DFT results

DFT-PBEsol predicts that TiFeTe4 (P2/m) (remark: not the ground state) has a density ρ of 7.129 g cm⁻³, a ⟨dNN⟩ of 2.610 Å, a cell parameter a of 6.174 Å, a cell length b of 3.689 Å, a cell parameter along the c axis of 6.282 Å and a conventional-cell β of 91.23 degrees.